tetragonal AgLiPd6Pt4 (I4/mmm) by DFT (PBEsol) (remark: without LO-TO splitting) → highest phonon wavenumber at q = 0 (without LO–TO splitting) 347 1/cm
orthorhombic iron diarsenide (Pnnm) by hybrid DFT (HSE06) (remark: without LO-TO splitting) → highest phonon wavenumber at q = 0 (without LO–TO splitting) 367 1/cm
Li2BaSnO4 (I-42m) by DFT (PBEsol) (remark: without LO-TO splitting) → highest phonon wavenumber at q = 0 (without LO–TO splitting) 618 1/cm
trigonal Mo2Nb4W3 (P-3m1) by DFT (r2SCAN) (remark: without LO-TO splitting) → highest phonon wavenumber at q = 0 (without LO–TO splitting) 248 1/cm
monoclinic S5TeY4 (C2/m) by PET-OMAD-S (machine-learned potential) (remark: without LO-TO splitting) → highest phonon wavenumber at q = 0 (without LO–TO splitting) 315 1/cm
BaP2B2O7 (R-3m) by DFT (r2SCAN) (remark: without LO-TO splitting) → highest phonon wavenumber at q = 0 (without LO–TO splitting) 1354 1/cm
D022 VAl3 (I4/mmm), +4.5% shear strain between [100] and [001] by DFT (PBEsol) (remark: without LO-TO splitting) → highest phonon wavenumber at q = 0 (without LO–TO splitting) 394 1/cm
CsLiGeF6 (P312) by optB88-vdW (remark: without LO-TO splitting) → highest phonon wavenumber at q = 0 (without LO–TO splitting) 562 1/cm
tetragonal HfNV2 (P4/nmm), keeping the TiV2N lattice by DFT (r2SCAN) (remark: without LO-TO splitting) → highest phonon wavenumber at q = 0 (without LO–TO splitting) 644 1/cm
tetragonal Al2Se5 (I4/m), -1% axial strain in the [100] direction by DFT (PBEsol) (remark: without LO-TO splitting) → highest phonon wavenumber at q = 0 (without LO–TO splitting) 399 1/cm
tetragonal Ag2KO4V (I-42m), at a pressure of 2.5 GPa by DFT (PBEsol) (remark: without LO-TO splitting) → highest phonon wavenumber at q = 0 (without LO–TO splitting) 767 1/cm
monoclinic Au2BiGe2Sb (Pm), +1% uniaxial deformation along [001], cell otherwise fixed by DFT (PBEsol) (remark: without LO-TO splitting) → highest phonon wavenumber at q = 0 (without LO–TO splitting) 155 1/cm
trigonal AgAl4Cu (P3m1) by DFT (PBEsol) (remark: without LO-TO splitting) → highest phonon wavenumber at q = 0 (without LO–TO splitting) 324 1/cm
IrPTe (P213) by PET-OMAD-S (machine-learned potential) (remark: without LO-TO splitting) → highest phonon wavenumber at q = 0 (without LO–TO splitting) 372 1/cm
Ba5Sb2OTe (P4/mmm), on the lattice of Ba5Sb2OSe by DFT (r2SCAN) (remark: without LO-TO splitting) → highest phonon wavenumber at q = 0 (without LO–TO splitting) 240 1/cm
monoclinic CaCd2Cs2Se4 (C2/m), -1% (010) biaxial strain by DFT (PBEsol) (remark: without LO-TO splitting) → highest phonon wavenumber at q = 0 (without LO–TO splitting) 214 1/cm